Lu2Co5RuB4 in Cmmm; PBE (remark: doubtful: it includes the strain energy of another functional's geometry); LuCo3B2–LuRu3B2 mixing energy (P6/mmm endmembers as reference): 14.93 meV/atom